Within DFT (r2SCAN), AgAlSTe [I212121] is found to have a reciprocal of the direction-averaged inverse hole effective mass of 0.540 m0.